formula, space group, system, method, remark, result
hydrogen-terminated Si(001)-2×1 surface with SB steps in the non-rebonded configuration, -, "reaction Si3H8(g) + H* → SiH3* + Si2H6(g) (exchange with a surface group; the molecule's Si atom gives one of its own H atoms to the leaving group, and takes the surface's) at a surface Si atom at a step's edge, surface supercell of 4.73 nm²", r²SCAN+rVV10, not checked against measurements, "Ea from the adsorbed state 1.67 eV; apparent barrier referenced to separated reactants 1.32 eV; reverse reaction barrier relative to the adsorbed product state 1.65 eV; ΔE‡_overall, largest rise from any state to a subsequent one, desorption step included 1.67 eV"
MgO, Fm-3m, "C on O's site, charge -2, atom: O with 6 Mg at 2.02 to 2.19 Å, 3.1 Å from the defect", r²SCAN ΔSCF, such values missed their lab check, O 1s core-level shift relative to the perfect crystal -1.15 eV; initial-state O 1s binding-energy shift with respect to the pristine crystal -1.07 eV; ΔEB(O 1s) due to final-state effects (vs. the pristine host) -0.08 eV
monoclinic IGZO, P2/m, "interstitial F atom neighboring Hf substituting for In (F_i–Hf_In), Ga and Zn ordered in rows, charge 0, on the In site with 6 O at 2.17 to 2.23 Å, atom: O with 1 Zn at 2.03 Å, 2 In at 2.05 to 2.21 Å, 1 Hf at 2.12 Å and 1 F at 2.27 Å, 2.1 Å from the defect", HSE06 ΔSCF on r²SCAN geometries, such values missed their lab check, O 1s core-level shift relative to the same site in the perfect crystal -0.31 eV; O 1s core-level binding energy shift relative to the average over O sites in the perfect crystal -0.55 eV
amorphous Al2O3 bearing 7.2 OH groups per square nanometer, -, "surface Al atom (bonded to 4 O, and to Si of the adsorbate; 1.6 Å below the adsorbate-free surface's top heavy atom) beside reacted SiCl2 (turned into Cl2HOSi (with OH from the slab, on Al)), areal coverage of 0.90 per square nanometer", r²SCAN ΔSCF on r²SCAN+rVV10 geometries, "its lab check passed, but had no case like this; one small patch, and a learned potential made the glass; the surface is metastable, as it has a lower form; its calibration, in a metal, may not carry over; other products may be lower", "EB(Al 2p3/2) (adsorbate-free surface E_vac = 0, calibrated to one experimental line) 78.94 eV"
beta-gallium(III) oxide, -, "Na substituting for Ga (NaGa), charge -1, spin 1/2, on the Ga site with 6 O at a mean 2.00 Å, about C1 symmetry, nucleus: Ga with 6 O at 1.94 to 2.05 Å, 2.05 Å from the atom with the most spin", DD-PBE0 on HSE06 geometries, -, ⁶⁹Ga quadrupolar coupling constant CQ 18.3 MHz; Voronoi atomic spin population ρ -0.005 electrons
gas-phase ion-pair formation e⁻ + YH(OEt)2 → Y(OEt)2⁺ + H⁻ + e⁻, -, -, r²SCAN-D4//ωB97X-D3(BJ), not checked against measurements, 0 K thermochemical limit for the reaction 7.46 eV
Sn substituting for Ga in free-standing monolayer GaSe, -, -, r²SCAN+rVV10, such values missed their lab check, donor level (+1/0) above Ev 1.54 eV; donor level (+1/0) below Ec 1.05 eV; position of the +1/0 defect transition level relative to E_vac -4.54 eV; acceptor level (0/−1) above Ev 2.07 eV; acceptor level (0/−1) below Ec 0.52 eV; position of the 0/-1 defect transition level relative to E_vac -4.01 eV
the reaction Mo(PhEt)* → Mo* + PhEt* on Mo(110), -, PhEt: ethylbenzene, harmonic transition-state theory on rev-vdW-DF2, this method missed its lab check on barriers, "log10 k_fwd (s⁻¹) at 200 °C 8.1; log10 k_fwd (s⁻¹) at 300 °C 8.9; log10 k_fwd (s⁻¹) at 400 °C 9.5; log10 of the reverse rate constant in s⁻¹ at 300 °C, per site at unit coverages 8.6"